Crystal & Symmetry & System & Method & Remark & Result \\
\hline
diffusion of the pair of substitutional Cu and a vacancy on Si sites along the (110) twin boundary in MnP-type NiSi & - & - & RPBE & not checked against measurements; a path might leave an antisite behind & energy barrier to migration along [001] 1.52 eV; energy barrier to migration along [1$\bar{1}$0] 1.52 eV; minimum migration barrier over directions, relative to the bulk value 0.49 eV; migration barrier in the easiest direction minus the bulk's, plus the segregation energy -0.72 eV \\
PtAl2 & Fm-3m & Sc migration by the vacancy mechanism, on Al's site, paired with a vacancy of Al & RPBE on r2SCAN geometries & not checked against measurements; activation energies built on it missed their lab check & migration barrier in all three dimensions 0.89 eV; maximum saddle-point energy of the dopant-moving jumps, with the lowest dopant–vacancy pair as zero 0.39 eV \\
NiAl (nickel monoaluminide) & Pm$\bar{3}$m & zirconium diffusion via vacancies, starting from Zr on Ni's site and a vacancy of Ni, whose lowest pair has Zr moved to Al's site & optB86b-vdW on r2SCAN geometries & not checked against measurements; an upper bound; activation energies built on it missed their lab check & migration barrier in all three dimensions 2.43 eV; maximum saddle-point energy of the dopant-moving jumps, with the lowest dopant–vacancy pair as zero 0.91 eV \\
Ta$_2$AlC & P6$_3$/mmc & interstitial iridium ($\mathrm{Ir_{i}}$) diffusion & PBEsol on r2SCAN geometries & not checked against measurements & migration energy in the (001) plane 0.50 eV; upper-bound activation energy for migration in three dimensions 10.01 eV; formation energy of the highest transition state for Ir migration, referenced to bulk Ir 1.11 eV \\
V$_2$N (divanadium nitride) & P$\bar{3}$1m & interstitial rhenium ($\mathrm{Re_{i}}$) diffusion & RPBE on r2SCAN geometries & not checked against measurements & migration energy in the (001) plane 1.68 eV; upper-bound activation energy for migration in three dimensions 2.39 eV; formation energy of the highest transition state for Re migration, referenced to bulk Re 7.53 eV \\
ZrSi$_2$ (zirconium disilicide) & Cmcm & chromium diffusion via vacancies, on Zr's site, paired with a vacancy of Zr, axes c < a < b & RPBE on r2SCAN geometries & not checked against measurements; an upper bound; activation energies built on it missed their lab check & activation energy for migration in the [100] direction 3.88 eV; in-plane (010) migration barrier, upper bound 4.02 eV; upper-bound activation energy for migration in three dimensions 5.10 eV; maximum saddle-point energy of the dopant-moving jumps, with the lowest dopant–vacancy pair as zero 2.82 eV \\
NbB$_2$ (niobium diboride) & P6/mmm & interstitial silver ($\mathrm{Ag_{i}}$) diffusion & RPBE on r2SCAN geometries & not checked against measurements & migration energy in the (001) plane 3.82 eV; upper-bound activation energy for migration in three dimensions 3.85 eV; formation energy of the highest transition state for Ag migration, referenced to bulk Ag 13.11 eV; relative energy of the true interstitial configuration, referenced to the most stable configuration with the atom on a host site 3.71 eV; interstitial migration energy E$_m$ along a path that never takes a substitutional site 0.10 eV \\
Ti$_2$AlN & P6$_3$/mmc & scandium diffusion via vacancies, on Al's site, paired with a vacancy of Al & optB86b-vdW on r2SCAN geometries & not checked against measurements; an upper bound; activation energies built on it missed their lab check & migration energy in the (001) plane 0.76 eV; maximum saddle-point energy of the dopant-moving jumps, with the lowest dopant–vacancy pair as zero 0.38 eV \\